gaseous ZnMe(CH2Ph)⁻, doublet, anion of: (benzyl)(methyl)zinc / ωB97X-D3(BJ) (remark: the ion is at best metastable) / Hirshfeld atomic charge of Zn -0.03 e / Hirshfeld partial charge on the methyl (Me) ligand -0.40 e / Hirshfeld charge on the benzyl ligand -0.56 e / Hirshfeld spin population on the Zn atom 0.71 / Hirshfeld spin population of the methyl group 0.13 / Hirshfeld spin population on the benzyl ligand 0.16
HfO<sub>2</sub> (polar orthorhombic, No. 29) doped with Sc on 3.12% of cation sites and F on 1.56% of anion sites, stress-free, single Hf<sub>31</sub>ScO<sub>63</sub>F special quasirandom structure, collective polarization reversal through the Pbcm intermediate with oxygen crossing the cation planes / DFT-r2SCAN (remark: the same calculation in r2SCAN+rVV10 missed its lab check; real films switch at far lower fields) / intrinsic coercive field from the maximum slope of the switching path, forward 18.0 MV/cm / intrinsic switching field from the maximum slope of the energy path, backward 18.0 MV/cm
polar o-phase (Pca21) ZrO<sub>2</sub> (011) film with 8 layers of metal ions and vacuum on both sides, in-plane lattice biaxially strained by -3%, c is the polar axis, negative face decorated with H⁺ and positive face with OH⁻, each at 1 per 36 Å² / one-shot HSE06 on r2SCAN+rVV10 orbitals and geometries (remark: not checked against measurements; it may have no barrier to the lower form; sensitive to the arrangement of H; only metastable; the k-mesh can miss a band edge) / depth of the bulk conduction band minimum below the vacuum level of the positive polar face 2.34 eV / electron affinity χ of the negatively poled surface, referenced to the bulk conduction band minimum 1.31 eV
Si [Fd-3m], Ga substituting for Si at the (111) coherent twin boundary, q = 0, with its own carrier (heavy-doping limit), referenced to the same site in the bulk / r2SCAN (VASP) (remark: not checked against measurements) / site energy ΔE in a hexagonal (ABA) stacking environment, 1.2 Å from the central plane of the planar defect -0.061 eV / relative energy of the site with local cubic stacking at a distance of 2.0 Å from the middle of the fault -0.041 eV / relative energy of the site with local cubic stacking at a distance of 4.3 Å from the middle of the fault -0.014 eV / relative energy of the site with local cubic stacking at a distance of 5.1 Å from the middle of the fault -0.010 eV / relative energy of the site with local cubic stacking at a distance of 7.5 Å from the middle of the fault -0.001 eV
α-cristobalite SiO<sub>2</sub>(101) surface with 4.9 single silanol groups per nm², Mo atom (in C8H20MoN3; bonded to 3 N, and to O of the surface) of the adsorbed product of the step O-Mo(NtBu)2(NMe2)* + NH3 → O-Mo(NtBu)2(NH2)* + HNMe2 (earlier: Mo(NtBu)2(NMe2)2 binds at O-H and loses NMe2 as HNMe2), 0.61 nm⁻² coverage / HSE06 ΔSCF on r2SCAN+rVV10 geometries (remark: not checked against measurements; the product may have lower forms; less sure for a transition metal in a compound) / core-level Mo 3d5/2 binding-energy shift (relative to Mo bonded to 4 N in gaseous Mo(NtBu)2(NMe2)2) 1.35 eV
NiSi [Pnma], Sn at an interstitial site (Sn<sub>i</sub>) / RPBE on r2SCAN geometries (remark: not checked against measurements; it pushes an atom of Ni off its site) / impurity formation energy of Sn with μ_Sn = E<sub>bulk</sub>(Sn) 4.07 eV
Cu [Fm-3m], Mo on a lattice site (Mo<sub>Cu</sub>) / r2SCAN + defect scattering theory (remark: its electronic state is unsure) / dρ_0/dc (c → 0) 17.8 μΩ cm per at.%
low-density a-InGaZnO<sub>4</sub> (ρ = 4.75 g/cm³), Zn atom (bonded to 4 O; 3.78 Å from the defect) at an O vacancy (charge 0; the missing O was bonded to 3 In and 1 Ga; nearest metals In at 2.0 Å, Ga at 2.0 Å, In at 2.2 Å, In at 2.5 Å and Zn at 3.5 Å) / LAK on r2SCAN geometries (remark: such values missed their lab check; a learned potential made the glass) / electric quadrupole interaction constant C_Q(⁶⁷Zn) 30.8 MHz
Rh(Me-amd)(CO)2 adsorbed on Si-terminated MnP-type RhSi(011) (axes b < a < c), Me-amd: N,N'-dimethylacetamidinate / rev-vdW-DF2 (remark: this method missed its lab check on binding energies; some starts fell apart, so it may be short-lived) / free energy of adsorption with harmonic vibrational contributions at 200 °C and 10 Pa -2.01 eV / free energy of adsorption with harmonic vibrational contributions at 300 °C and 10 Pa -1.69 eV / free energy of adsorption with harmonic vibrational contributions at 400 °C and 10 Pa -1.37 eV
CSi [P6<sub>3</sub>mc], Ti on Si's site at the C core of the Frank partial of vacancy type, 4H polytype, b = 1/4[0001], line direction ⟨11-20⟩, fault plane (0001), lowest-energy core found, one defect every 12.3 Å along the line / DFT-r2SCAN / d<sub>NN</sub>(Ti) at the dislocation core, q = 0 1.97 angstrom / Löwdin atomic charge of Ti at the dislocation core (defect charge state 0) 1.15 e / lowest-energy site to core center distance (q = 0) 2.4 angstrom / excess Voronoi volume of its most stable site in the clean dislocation core, for charge state 0 10.4 %
nitrogen on the oxygen site with added hydrogen near the interface of a-Al<sub>2</sub>O<sub>3</sub> on a-InGaZnO<sub>4</sub>, distance from interface 1 into the amorphous InGaZnO<sub>4</sub>: 2.5 Å / DFT-HSE06 (remark: one site in one model; the glass itself may hold the carrier; the passivant doesn't stay bonded at the defect; includes a wider rearrangement of the stack; this method missed its lab check) / Fermi level above the amorphous InGaZnO<sub>4</sub> VBM at which charge states +4 and 0 have equal formation energy 1.63 eV
the reaction Hacac* → acac* + H* on Al-terminated θ-CuAl2(001), Hacac: acetylacetone (enol), acac: acetylacetonate / RPBE//rev-vdW-DF2 / transition-state energy relative to the adsorbed reactant 0.40 eV / transition-state level on the energy profile, with the gas-phase reactant as zero -0.36 eV